GeSiC(110) slab [I4_1md], 4.7 Å film by mBEEF → calculated band gap 0.8 eV
BiSr4Br5 [C2/m], neutral vacant bromine site (Va_Br) (site 3 of 3), 30-atom cell by r²SCAN → calculated widest gap near the Fermi level 0.645 eV, calculated gap between filled and empty levels 0.645 eV
HgSnS2(110) slab [P-1], 9.2 Å film by HSE06 (remark: doubtful: it includes the strain energy of another functional's geometry) → surface energy 0.1 J/m2
Cs2MgBr4 [I4/mmm] by PBEsol → hole mass (harmonic mean over directions) 1.489 m_e, shear modulus (Hill average) 7.40 GPa, Young's modulus (Hill average) 19.45 GPa, elastic constant C11 33.92 GPa, elastic constant C12 8.66 GPa
SrRuIrSi2 [I-4m2], (100) surface, 12.5 Å film by PBEsol → work function 4.0 eV
AlMn2Si [I4/mmm] by PBEsol → lowest optical phonon at the zone centre (negative if imaginary) 175.9 cm⁻¹
Fe2Ti4As3(010) slab [Amm2], 16.6 Å film by r²SCAN (remark: doubtful) → work function 3.8 eV
HgCu2GeS3Te [Cm], antimony at the tellurium position (Sb_Te), 1 in 4 by r²SCAN → net spin moment of the cell 0.903 μB, largest spin moment on one atom 0.153 μB
ordered Cs0.5Rb0.5NaS [P4mm] by DD-r2SCANH → calculated widest gap near the Fermi level 4.626 eV, calculated gap between filled and empty levels 4.626 eV
Zr6N2O [Pnnm] by MACE-MPA-0 (machine-learned potential) → lowest optical phonon at the zone centre (negative if imaginary) 72.63 cm⁻¹
Ba4Zr3O10 [I4/mmm], Br substituting for O (site 3 of 4), 1 in 20 by PBEsol → calculated widest gap near the Fermi level 3.166 eV, calculated gap between filled and empty levels 0.000 eV
BaVS3 [C2221], (110) surface, 5.7 Å film by r²SCAN (remark: doubtful: the result may have an error that comes from the set-up or the analysis) → ionization energy 3.8 eV